[r2SCAN+rVV10] Q³ α-cristobalite SiO2(101) surface (4.9 SiOH nm⁻²), band of the Hf-O stretch of OH bonded to Hf (mixed with the Hf-O stretch of O bonded to Hf and Si; the lower in wavenumber of 2 such; one mode per cell) at the reacting site after the step Hf-O-H* + SiH(NMe2)3 → Hf-O-SiH(NMe2)2* + HNMe2 (earlier: HfCl4 binds at O-H and loses Cl as HCl, then H2O replaces the grafted group's Cl with OH, releasing HCl (three times)), slab model with a cell area of 1.6 nm² (remark: such values missed their lab check in r2SCAN+rVV10; the product may have lower forms; less sure, as it couples to atoms that were held): harmonic frequency = 521 1/cm, harmonic frequency with H replaced by D = 506 1/cm